First-principles data

amorphous oxide with a metal composition of In:Ga:Zn = 3:1:1, In atom (bonded to 6 O at 2.10 to 2.44 Å), defect-free, quenched sample 1 by r2SCAN (remark: such values missed their lab check, which had only other elements; a learned potential made the glass) → quadrupole coupling C_Q of ¹¹⁵In 120 MHz, field-gradient asymmetry η 0.53
amorphous InGaZnO4 cooled from the melt at 270 K/ps, In atom (bonded to 5 O; 3.48 Å from the defect) at interstitial H (charge -1; as H on metal; nearest metals Ga at 1.8 Å, Zn at 1.8 Å, Zn at 2.0 Å, Ga at 2.7 Å and In at 3.5 Å) by LAK on r2SCAN geometries (remark: such values missed their lab check, which had only other elements; a learned potential made the glass; usually not the lowest form at this charge) → quadrupole coupling C_Q of ¹¹⁵In -189 MHz
amorphous oxide with a metal composition of In:Ga:Zn = 2:1:2, In atom (bonded to 5 O and 1 H; to 6 O without the defect; 1.81 Å from the defect) at interstitial H (charge -1; as H on metal; nearest metals Zn at 1.7 Å, In at 1.8 Å, In at 2.4 Å, In at 3.1 Å and Zn at 3.6 Å) by r2SCAN (remark: such values missed their lab check, which had only other elements; a learned potential made the glass; usually not the lowest form at this charge) → quadrupole coupling C_Q of ¹¹⁵In 168 MHz, field-gradient asymmetry η 0.55
amorphous oxide with a metal composition of In:Ga:Zn = 3:1:2, In atom (bonded to 6 O at 2.10 to 2.25 Å), defect-free, quenched sample 1 by r2SCAN (remark: such values missed their lab check, which had only other elements; a learned potential made the glass; the sign means little, as η is near 1) → quadrupole coupling C_Q of ¹¹⁵In 147 MHz, field-gradient asymmetry η 0.99
amorphous oxide with a metal composition of In:Ga:Zn = 4:2:3, In atom (bonded to 6 O; 2.52 Å from the defect) at an O vacancy holding one H (charge -1; as H on metal; the missing O was bonded to 2 In and 2 Ga; nearest metals In at 1.5 Å, Zn at 1.7 Å, In at 2.3 Å, Ga at 2.8 Å and Ga at 3.7 Å) by HSE06 on r2SCAN geometries (remark: such values missed their lab check, which had only other elements; a learned potential made the glass; metals trap two of the electrons, and in HSE06 such forms are almost never as stable as charge +1) → quadrupole coupling C_Q of ¹¹⁵In -146 MHz
non-crystalline In-Ga oxide of metal composition In:Ga = 3:1, In atom (neighbours O at 2.07, 2.14, 2.23, 2.25 and 2.30 Å; H at 1.77 Å; nearest metal In at 3.00 Å; 1.77 Å from the defect) at interstitial H (charge -1; as H on metal; nearest metals In at 1.8 Å, In at 2.2 Å, In at 2.5 Å, In at 3.0 Å and In at 3.1 Å) by HSE06 on r2SCAN geometries (remark: such values missed their lab check, which had only other elements; a learned potential made the glass; usually not the lowest form at this charge) → quadrupole coupling C_Q of ¹¹⁵In -345 MHz, field-gradient asymmetry η 0.49
amorphous oxide with a metal composition of In:Ga:Zn = 10:1:1, In atom (bonded to 6 O; to 5 O without the defect; 3.52 Å from the defect) at an O vacancy (charge +2; the missing O was bonded to 3 In; nearest metals In at 2.3 Å, In at 2.3 Å, In at 2.5 Å, In at 3.1 Å and In at 3.2 Å) by r2SCAN (remark: such values missed their lab check, which had only other elements; a learned potential made the glass) → quadrupole coupling C_Q of ¹¹⁵In -109 MHz, field-gradient asymmetry η 0.21
amorphous In2O3, In atom (bonded to 6 O; 3.93 Å from the defect) at an O vacancy holding two H (charge 0; as two H on metals; the missing O was bonded to 4 In; nearest metals In at 2.0 Å, In at 2.1 Å, In at 2.9 Å, In at 3.2 Å and In at 3.6 Å) by HSE06 on r2SCAN geometries (remark: such values missed their lab check, which had only other elements; a learned potential made the glass; the structure isn't a minimum in HSE06) → quadrupole coupling C_Q of ¹¹⁵In -195 MHz
non-crystalline In-Ga oxide of metal composition In:Ga = 2:1, In atom (bonded to 6 O at 2.07 to 2.25 Å), defect-free, quenched sample 2 by LAK on r2SCAN geometries (remark: such values missed their lab check, which had only other elements; a learned potential made the glass) → quadrupole coupling C_Q of ¹¹⁵In -244 MHz
amorphous oxide with a metal composition of In:Ga:Zn = 5:1:6, In atom (bonded to 5 O; 2.78 Å from the defect) at interstitial H (charge +1; as a hydroxyl; nearest metals Zn at 2.2 Å, Zn at 2.3 Å, Zn at 2.4 Å, In at 2.8 Å and In at 2.9 Å) by LAK on r2SCAN geometries (remark: such values missed their lab check, which had only other elements; a learned potential made the glass) → quadrupole coupling C_Q of ¹¹⁵In 316 MHz
amorphous oxide with a metal composition of In:Ga:Zn = 2:1:1, In atom (neighbours O at 2.10, 2.12, 2.12, 2.23, 2.42 and 2.52 Å; nearest metal Zn at 3.27 Å; 3.18 Å from the defect) at interstitial H (charge +1; as a hydroxyl; nearest metals Zn at 2.5 Å, In at 2.7 Å, In at 2.8 Å, In at 3.2 Å and In at 3.2 Å) by HSE06 on r2SCAN geometries (remark: such values missed their lab check, which had only other elements; a learned potential made the glass) → quadrupole coupling C_Q of ¹¹⁵In -135 MHz, field-gradient asymmetry η 0.76
amorphous oxide with a metal composition of In:Ga:Zn = 1:2:1, In atom (bonded to 5 O; 2.56 Å from the defect) at interstitial H (charge -1; as H on metal; nearest metals Zn at 1.7 Å, In at 2.0 Å, In at 2.6 Å, Zn at 3.0 Å and Ga at 3.1 Å) by LAK on r2SCAN geometries (remark: such values missed their lab check, which had only other elements; a learned potential made the glass; usually not the lowest form at this charge) → quadrupole coupling C_Q of ¹¹⁵In -300 MHz
non-crystalline In-Ga oxide of metal composition In:Ga = 1:1, In atom (bonded to 6 O at 2.13 to 2.32 Å), defect-free, quenched sample 4 by r2SCAN with semicore states (remark: such values missed their lab check, which had only other elements; a learned potential made the glass) → quadrupole coupling C_Q of ¹¹⁵In -223 MHz
amorphous In-Ga-Zn oxide (In:Ga:Zn = 4:1:1), In atom (bonded to 6 O at 2.12 to 2.25 Å), defect-free, quenched sample 4 by r2SCAN with semicore states (remark: such values missed their lab check, which had only other elements; a learned potential made the glass) → quadrupole coupling C_Q of ¹¹⁵In 128 MHz
amorphous In-Ga-Zn oxide (In:Ga:Zn = 3:2:1), In atom (bonded to 6 O at 2.06 to 2.27 Å), defect-free, quenched sample 2 by LAK on r2SCAN geometries (remark: such values missed their lab check, which had only other elements; a learned potential made the glass; the sign means little, as η is near 1) → quadrupole coupling C_Q of ¹¹⁵In -236 MHz